Simulation summary

Compound	Case	Theory	Remark	Binding energy (positive if bound) relative to 2 separate atoms of interstitial H 3.2 Å into the amorphous SiO2 (Fermi level at the VBM of monoclinic HfO2) [eV]	Binding energy (positive if bound) relative to 2 separate atoms of interstitial H 3.2 Å into the amorphous SiO2 (Fermi level at mid-gap of monoclinic HfO2) [eV]
missing O atom with 2 H atoms added, near the boundary of monoclinic HfO<sub>2</sub>(001) on amorphous SiO<sub>2</sub>	depth in a-SiO<sub>2</sub> = 6.2 Å, relative to interface 1	HSE06	one site in one model; includes a wider rearrangement of the stack; the passivant doesn't stay bonded at the defect; an unsure charge correction; not checked against measurements	-2.14	-2.14